First-principles data

Calculations on FrK4F5 (C2/m) with r²SCAN + spin-orbit coupling yield a spin-orbit-induced spin splitting in the valence band of 0.00 meV, a spin-splitting coefficient α_VB of 0.00 eV Å, a spin splitting of the conduction band of 0.00 meV and a spin-splitting parameter α of the conduction band of 0.00 eV Å.
With r²SCAN+rVV10, we obtain for C14H12CdN8S2 (P-1, No. 2) a modulus of rigidity (G) of 5.7 GPa, a Young's modulus E of 15.3 GPa, a Poisson's ratio (μ) of 0.35, a density of 1.85 g/cm³, a hydrostatic bulk modulus of 15.4 GPa and a universal anisotropy index A^U of 6.8.
With DFT (r2SCAN), we obtain for Ga2O7SiSr2 (P21, No. 4) an energy above the convex hull of 0.0 meV per atom, an atomization energy per atom of 5.64 eV per atom and a density of 4.47 g/cm³.
Calculations on K2CrNpSe4 (P2/m) with r²SCAN+rVV10 yield a net magnetization of 0.88 μB/atom.